Calculations on cubic LiBa2PuO6 (Fm-3m) with r2SCAN+U yield a ΔEf of -2.8 eV atom⁻¹.

Calculations on cubic La21V8C12Bi7 (Fm-3m) with r²SCAN yield a ΔEf of -0.7 eV atom⁻¹.

Calculations on PuBrF6 (C2/m) with r2SCAN+rVV10 yield a ΔEf of -2.6 eV atom⁻¹.

Calculations on Li2SrPaF8 (I-4) with r²SCAN yield a ΔEf of -3.9 eV atom⁻¹.

Calculations on tetragonal Mn2CoPt9 (P4/mmm) with r²SCAN yield a ΔEf of -0.4 eV atom⁻¹.

Calculations on orthorhombic Sc6PdC4 (Cmcm) with r²SCAN yield a ΔEf of -0.6 eV atom⁻¹.

With r²SCAN, we obtain for orthorhombic La3CuGa10 (Pmmm) a ΔEf of -0.6 eV atom⁻¹.

With r²SCAN, we obtain for LaY3 (R-3m) a ΔEf of 0.0 eV atom⁻¹.